DFT results

Within r2SCAN+rVV10, the (001) surface of K2BeO2 [P21/c] is found to have a surface formation energy of 0.46 J m-2.
Within r2SCAN meta-GGA, YRh$_2$Si$_2$ [I4/mmm] is found to have a formation energy from the elements of -1.19 eV per atom.
TaO(AsO$_4$) [P4/n] was studied in r2SCAN+rVV10, where its average volume per atom equals 12.1 Å^3/atom.
Ga2O3 [I4/mmm] was studied in r2SCAN+rVV10, where its magnetic moment per atom equals 0.00 μB per atom.
glaserite-type K$_3$YV$_2$O$_8$ was studied in HSE06 hybrid DFT, where its calculated E$_{gap}$ equals 4.98 eV.
Sc2ZrTi2N5 [C2/m] was studied in r2SCAN meta-GGA, where its magnetic moment per atom equals 0.00 μB per atom.
Within r2SCAN meta-GGA, CuZn$_2$ScS$_4$ [R3m] is found to have a calculated E$_{gap}$ of 1.13 eV.
Within r2SCAN+rVV10, AcH$_3$(111) surface [Fm$\bar{3}$m] is found to have a surface formation energy of 0.79 J m-2.
KAl3Ti2O9 [P-3] was studied in HSE06 hybrid DFT, where its calculated smallest valence-to-conduction band separation at the same k-point equals 5.16 eV.
Within vdW-DF3-opt2, CsSbO$_3$ [R$\bar{3}$] is found to have an average volume per atom of 18.8 Å^3/atom.
Within DFT (PBE), the H$_3$C–Si–CH$_2$–Si(NH)–OH dimer configuration (strain = −1%) is found to have a strain and crowding energy E$_{strain}$+crowding of 1.77 eV per dimer and an ionization potential (IP) of 3.51 eV.
Within VASP (PBE), a 10-µm-thick 3C-GaP drift layer with a doping concentration of 1 × 10¹⁶ cm⁻³ (remark: an upper limit) is found to have a log₁₀ tunnelling current density at breakdown of -20 A/cm².
Within r2SCAN+rVV10, the (001) surface of Rb2Yb5Si12 [P-4m2] is found to have an E$_{vac}$ − E$_F$ of 2.14 eV.
Sm$_2$Al$_6$H [Amm2] was studied in r2SCAN meta-GGA (remark: 4f moments left out), where its magnetic moment per atom equals 0.00 μB per atom.
orthorhombic LaBO$_3$ was studied in r2SCAN meta-GGA, where its magnetic moment per atom equals 0.00 μB per atom.
Within HSE06 multiphonon and radiative capture in SRH statistics, a 30 nm layer of Al$_9$Ga$_{11}$In$_{16}$N$_{36}$:Ba is found to have a log₁₀ of the SRH-limited carrier lifetime of -8.26 s.